Calculated properties

| compound | symmetry | theory | splitting between the spin-up and spin-down valence band maxima [eV] |
|---|---|---|---|
| IrSbS | Pca2$_{1}$ | a calculation of effective masses (r2SCAN on HSE06's structure, without spin-orbit coupling) | 0.00 |
| AlBiSe$_{3}$ | Ama2 | a calculation of effective masses (r2SCAN on HSE06+D3's structure, without spin-orbit coupling) | 0.00 |
| Ti$_{3}$GeO$_{8}$ | C222 | a calculation of effective masses (r2SCAN on HSE06's structure, without spin-orbit coupling) | 0.00 |